Simulation summary

MACE-MPA-0 (machine-learned potential) gives AlCr2TiC2 (P63/mmc) a bulk modulus B of 210 GPa.